{"compound": "ZrSiO4", "space_group": "I41/amd", "system": "Sb substituting for Zr, 1 in 8", "method": "TM", "net μ_spin per cell [μB]": 0.998, "highest spin moment of any atom [μB]": 0.325}
{"compound": "MnNi3Ga", "space_group": "No. 15", "method": "r2SCAN meta-GGA", "remark": "doubtful", "mean atomic volume [A^3/atom]": 11.6}